Computed values

amorphous oxide with a metal composition of In:Ga:Zn = 2:3:1, O atom (bonded to 1 In and 2 Ga; 3.02 Å from the defect) at an O vacancy holding two H (charge +2; as one H on metal and a hydroxyl; the missing O was bonded to 2 In and 2 Ga; nearest metals Ga at 1.9 Å, Ga at 2.4 Å, In at 2.5 Å, In at 3.0 Å and In at 3.4 Å) by r2SCAN (remark: not checked against measurements; a learned potential made the glass; without the cell's charged background, about 0.2 eV higher per unit of positive charge; with the core hole its sign may differ) → O 1s BE shift (initial state only) vs. mean O BE of the defect-free film 0.49 eV, defect-induced initial-state shift in the O 1s binding energy of the same atom 0.45 eV
amorphous oxide with a metal composition of In:Ga:Zn = 10:1:1, O atom (bonded to 3 In and 1 Zn; 3.33 Å from the defect) at interstitial H (charge -1; as H on metal; nearest metals In at 1.7 Å, Zn at 2.2 Å, Ga at 3.0 Å, In at 3.1 Å and In at 3.5 Å) by r2SCAN (remark: not checked against measurements; a learned potential made the glass; usually not the lowest form at this charge; includes a lasting rearrangement of the glass; without the cell's charged background, about 0.2 eV higher per unit of positive charge; with the core hole its sign may differ) → O 1s BE shift (initial state only) vs. mean O BE of the defect-free film 0.41 eV, defect-induced initial-state shift in the O 1s binding energy of the same atom -0.02 eV
amorphous Ga-Zn oxide (Ga:Zn = 2:1), O atom (bonded to 2 Ga and 1 Zn; 3.95 Å from the defect) at interstitial H (charge -1; as a hydroxyl; nearest metals Zn at 2.3 Å, Ga at 2.4 Å, Zn at 2.9 Å, Ga at 2.9 Å and Ga at 3.1 Å) by r2SCAN (remark: not checked against measurements; a learned potential made the glass; metals trap two of the electrons; includes a lasting rearrangement of the glass; without the cell's charged background, about 0.2 eV higher per unit of positive charge; with the core hole its sign may differ) → O 1s BE shift (initial state only) vs. mean O BE of the defect-free film 0.29 eV, defect-induced initial-state shift in the O 1s binding energy of the same atom 0.34 eV
amorphous oxide with a metal composition of In:Ga:Zn = 3:2:1, O atom (bonded to 2 In, 1 Ga and 1 Zn; 2.46 Å from the defect) at an O vacancy with two H 2.1 and 4.1 Å away (charge +2; as one H on metal and a hydroxyl; the missing O was bonded to 1 In and 2 Ga; the metals nearest to the vacant site are Ga at 2.4 Å, In at 2.5 Å, Ga at 2.6 Å, In at 3.2 Å and In at 3.3 Å) by r2SCAN (remark: not checked against measurements; a learned potential made the glass; without the cell's charged background, about 0.2 eV higher per unit of positive charge; with the core hole its sign may differ) → O 1s BE shift (initial state only) vs. mean O BE of the defect-free film 0.38 eV, defect-induced initial-state shift in the O 1s binding energy of the same atom 0.42 eV